Crystal & Space group & Theory & Result \\
\hline
KCeS2 & R-3m & r²SCAN+rVV10 & m_e* in the ab plane 3.5 mₑ; electron effective mass along c 2.2 mₑ \\
Cs3UF6 & C2/m & HSE & computed electronic band gap 1.28 eV \\
Y2CuSi & P21/m & r²SCAN & plasma frequency 2.15 eV; root-mean-square Fermi velocity 2.77 ×10⁵ m/s; interconnect figure of merit ρλ 32.5 ×10⁻¹⁶ Ω m²; ω_p,min 1.95 eV; maximum plasma frequency 2.31 eV; ρ × λ (best axis) 28.5 ×10⁻¹⁶ Ω m² \\
LaRuPd2Ga4 & R-3m & r²SCAN & ΔE_f -0.64 eV per atom \\
NiPt4Cu4 & I4/mmm & r²SCAN & shortest Cu–Cu distance 2.59 angstrom; Ni–Pt nearest-neighbor distance 2.63 angstrom \\
Na3Li2NpO6 & C2/m & r²SCAN & energy separation to the next conduction band 0.86 eV; effective hole mass 3.9 mₑ; valence-band density-of-states effective mass 8.3 mₑ; valence band effective density of states N_v at room temperature 6e+20 cm⁻³; energy offset between the first and second valence bands 0.06 eV \\
K2NaCrO4 & I-4 & r²SCAN+U & Pugh ratio (K/G) 3.99; longitudinal wave velocity 4.45 km s⁻¹; shear sound velocity 1.93 km s⁻¹; Debye-averaged speed of sound 2.18 km s⁻¹; θ_D 256 K; minimum lattice thermal conductivity 0.72 W/mK \\
CuAu5 & Amm2 & r²SCAN & mean atoms-in-molecules (AIM) charge on Cu 0.40 e; mean atoms-in-molecules (AIM) charge on Au -0.08 e \\
ordered Zr0.5Ti0.5N & I41/amd & r²SCAN & zirconium electric field gradient (V_zz) 2.55 ×10²¹ V/m²; EFG asymmetry parameter η at the Zr site 0.00; modulus of the zirconium nuclear quadrupole coupling e²Qq/h 10.9 MHz; highest-frequency Zr NQR line 3.26 MHz; titanium electric field gradient (V_zz) -2.10 ×10²¹ V/m²; EFG asymmetry parameter η at the Ti site 0.00 \\
Rb3LuP2S8 & P21 & r²SCAN+rVV10 & V/N 25.9 Å^3/atom \\
Cr4As3 & Cm & r²SCAN & total magnetic moment per atom 0.00 μB/atom \\
Mg2TaMoO6 & R3 & r²SCAN+U & energy above the ground-state hull 25 meV per atom; theoretical density 6.30 g/cm3; E_form (SOC) -2.844 eV per atom \\